DFT results

| compound | space group | method | calculated bandgap [eV] |
|---|---|---|---|
| Y2GaC | No. 166 | rMS-RPBEl | 0.00 |